| Compound | Space group | Functional | N(EF) [per eV per atom] |
|---|---|---|---|
| LaRh₃Sn₂ | P6mm | r2SCAN | 0.29 |
| Mn₂CoPt₅ | Pbam | r2SCAN | 0.49 |
| SrAu₂Ge | Cmcm | r2SCAN | 0.35 |
| Rb₂MgTlSb₂ | Ibam | r²SCAN+rVV10 | 0.14 |
| CeMo₂Si₂C | P4/mmm | r2SCAN | 0.48 |
| Fe6Ni5Pt | Cmmm | r2SCAN | 0.61 |
| SrCa₄Zn₅ | P4/mmm | r2SCAN | 0.61 |
| CaZn2Al5 | Immm | r2SCAN | 0.25 |
| NbNi₅Zn₂ | I4/mmm | r2SCAN | 0.34 |
| Ca₃Rh₂Zn₄ | C2/m | r2SCAN | 0.35 |
| TaMn₃Pt₁₂ | P4/mmm | r2SCAN | 0.64 |
| Th₆TcPb₂ | P6̄2m | r2SCAN | 0.94 |
| CaLa4Ru2 | P21/m | r2SCAN | 0.64 |
| La3Al2Sn2 | Immm | r2SCAN | 0.41 |
| Sc4TiPt5 | P4/mmm | r2SCAN | 0.75 |
| Ti₆TaIr₅ | Immm | r2SCAN | 0.45 |
| CaLaSn₂ | Amm2 | r2SCAN | 0.65 |
| ZrVCo₄ | F4̄3m | r2SCAN | 0.87 |
| EuGaAl₃ | I4mm | r2SCAN | 0.31 |
| ScNiPtSn | F4̄3m | r2SCAN | 0.53 |
| SrLa₂Mg₉ | R3̄m | r2SCAN | 0.79 |
| V₂CrGe | P4₂/mmc | r2SCAN | 0.53 |
| La2Ni3PdGa4 | P-4m2 | r2SCAN | 0.75 |
| YAu₂Sn | Fm3̄m | r2SCAN | 0.31 |